{"compound": "tilasite (CaMgAsO4F)", "method": "DFT (PBEsol)", "lowest ω_opt(Γ) (< 0 if imaginary) [cm^-1]": 44.00, "average ε∞": 3.019, "directionally averaged long-wavelength refractive index": 1.738, "measured": "refractive index 1.66 (tilasite, single crystal, at 589 nm, single listed index)"}
{"compound": "AuVS2", "space_group": "R-3m", "method": "DFT (PBEsol)", "lowest ω_opt(Γ) (< 0 if imaginary) [cm^-1]": 85.19}
{"compound": "Ta6C5", "space_group": "C2/m", "method": "r2SCAN meta-GGA", "lowest ω_opt(Γ) (< 0 if imaginary) [cm^-1]": 113.4}
{"compound": "TiRu2Ge", "space_group": "P4/mmm", "method": "r2SCAN meta-GGA", "lowest ω_opt(Γ) (< 0 if imaginary) [cm^-1]": 153.2, "coefficient of linear expansion at 300 K averaged over the three principal axes [×10⁻⁶ K⁻¹]": 7.527, "Grüneisen parameter at 300 K": 2.004}
{"compound": "In4AlPAs4", "space_group": "Imm2", "system": "at p = 3 GPa", "method": "CHGNet 0.3.0 (machine-learned potential)", "lowest ω_opt(Γ) (< 0 if imaginary) [cm^-1]": -27.00}
{"compound": "La2Ge2S", "space_group": "R-3m", "method": "PET-OMAD-S (machine-learned potential)", "lowest ω_opt(Γ) (< 0 if imaginary) [cm^-1]": 86.02}
{"compound": "SC16 GaAs", "space_group": "Pa-3", "method": "GFN1-xTB (tight binding)", "lowest ω_opt(Γ) (< 0 if imaginary) [cm^-1]": 52.50}
{"compound": "CrB", "space_group": "Cmcm", "system": "shear strain of +1.5% between the [001] and [010] directions", "method": "HSE06 hybrid DFT", "lowest ω_opt(Γ) (< 0 if imaginary) [cm^-1]": 280.3}
{"compound": "Mg2Hg2Se3Te", "space_group": "R3m", "system": "+1% biaxial strain in the (11-20) plane", "method": "MACE-MPA-0 (machine-learned potential)", "lowest ω_opt(Γ) (< 0 if imaginary) [cm^-1]": 20.93}
{"compound": "Ag2CdGeSe3Te", "space_group": "Cm", "system": "biaxial ε∥ = +1.6%, (010) plane", "method": "r2SCAN meta-GGA", "lowest ω_opt(Γ) (< 0 if imaginary) [cm^-1]": 28.96}
{"compound": "AgCu4In", "space_group": "F-43m", "method": "SevenNet-0 (machine-learned potential)", "lowest ω_opt(Γ) (< 0 if imaginary) [cm^-1]": 64.52}
{"compound": "half-Heusler ZrPtSn", "method": "DFT (PBEsol)", "lowest ω_opt(Γ) (< 0 if imaginary) [cm^-1]": 168.4}
{"compound": "HfScCu", "space_group": "I4mm", "method": "DFT (PBEsol)", "lowest ω_opt(Γ) (< 0 if imaginary) [cm^-1]": 126.0}
{"compound": "Ti3InB", "space_group": "Pm-3m", "method": "HSE06 hybrid DFT", "lowest ω_opt(Γ) (< 0 if imaginary) [cm^-1]": 157.8}
{"compound": "Be2Mg2STe3", "space_group": "P-4m2", "method": "r2SCAN meta-GGA", "lowest ω_opt(Γ) (< 0 if imaginary) [cm^-1]": 38.61, "average ε∞": 5.630, "directionally averaged long-wavelength refractive index": 2.373, "birefringence Δn (ne − no)": 0.009}
{"compound": "CaIrAl4Si2", "space_group": "P4/mmm", "method": "HSE06 hybrid DFT", "lowest ω_opt(Γ) (< 0 if imaginary) [cm^-1]": 94.61}
{"compound": "CoCuSn4", "space_group": "P4/mmm", "method": "HSE06 hybrid DFT", "lowest ω_opt(Γ) (< 0 if imaginary) [cm^-1]": 69.32}
{"compound": "LaZrBi", "space_group": "P4/nmm", "method": "DFT (PBEsol)", "lowest ω_opt(Γ) (< 0 if imaginary) [cm^-1]": 60.27}
{"compound": "LiAgTe", "space_group": "P-6m2", "method": "DFT (PBEsol)", "lowest ω_opt(Γ) (< 0 if imaginary) [cm^-1]": -41.23}
{"compound": "In2Al2As3Sb", "space_group": "R3m", "system": "+3% uniaxial strain along [1-100], other dimensions held", "method": "PET-OMat-S (machine-learned potential)", "lowest ω_opt(Γ) (< 0 if imaginary) [cm^-1]": 32.27}
{"compound": "Y2AlInI8", "space_group": "P-1", "method": "DFT-LDA", "lowest ω_opt(Γ) (< 0 if imaginary) [cm^-1]": 22.56}
{"compound": "AgBiOSe", "space_group": "P4/nmm", "system": "biaxial ε∥ = +1.5%, (110) plane", "method": "DFT (PBEsol)", "lowest ω_opt(Γ) (< 0 if imaginary) [cm^-1]": 31.33}
{"compound": "Cd5S2Se3", "space_group": "R3m", "system": "+1% equibiaxial strain in (0001), other strain components zero", "method": "r2SCAN meta-GGA", "lowest ω_opt(Γ) (< 0 if imaginary) [cm^-1]": 25.87}
{"compound": "CaScCu2Si2", "space_group": "P-3m1", "system": "on the lattice of CaScCu2Ge2", "method": "HSE06 hybrid DFT", "lowest ω_opt(Γ) (< 0 if imaginary) [cm^-1]": 92.76}
{"compound": "HgSnS", "space_group": "Pmn2_1", "method": "DFT (PBEsol)", "lowest ω_opt(Γ) (< 0 if imaginary) [cm^-1]": 14.07}
{"compound": "HfPt2Se6", "space_group": "P-3m1", "system": "at p = 8 GPa", "method": "r2SCAN+D3(BJ)", "lowest ω_opt(Γ) (< 0 if imaginary) [cm^-1]": 40.97}
{"compound": "CaS", "space_group": "R3m", "method": "DFT (PBEsol)", "lowest ω_opt(Γ) (< 0 if imaginary) [cm^-1]": 146.4, "direction-averaged lattice contribution to the thermal conductivity at 300 K [W m⁻¹ K⁻¹]": 9.851, "in-plane (⊥ c) lattice thermal conductivity at 300 K [W m⁻¹ K⁻¹]": 10.17, "phonon thermal conductivity along the c-axis at 300 K [W m⁻¹ K⁻¹]": 9.204, "orientation-averaged phonon thermal conductivity at 300 K for isotopically pure material [W m⁻¹ K⁻¹]": 10.20}
{"compound": "Y5RuAl4", "space_group": "P4/mmm", "method": "PET-MAD-S 1.6 (machine-learned potential)", "lowest ω_opt(Γ) (< 0 if imaginary) [cm^-1]": 56.93}
{"compound": "MgCd4Se3Te2", "space_group": "R3m", "method": "DFT (PBEsol)", "lowest ω_opt(Γ) (< 0 if imaginary) [cm^-1]": 20.87, "direction-averaged lattice contribution to the thermal conductivity at 300 K [W m⁻¹ K⁻¹]": 4.195, "in-plane (⊥ c) lattice thermal conductivity at 300 K [W m⁻¹ K⁻¹]": 4.665, "orientation-averaged phonon thermal conductivity at 300 K for isotopically pure material [W m⁻¹ K⁻¹]": 4.268}
{"compound": "ScGe2GaSeS4", "space_group": "Cm", "method": "DFT (PBEsol)", "lowest ω_opt(Γ) (< 0 if imaginary) [cm^-1]": -96.95}
{"compound": "CsSnGaF6", "space_group": "P1", "system": "-2.4% [001] uniaxial strain", "method": "r2SCAN meta-GGA", "remark": "doubtful", "lowest ω_opt(Γ) (< 0 if imaginary) [cm^-1]": 26.92}
{"compound": "HgWO4", "space_group": "I4_1/a", "method": "r2SCAN meta-GGA", "lowest ω_opt(Γ) (< 0 if imaginary) [cm^-1]": 69.72}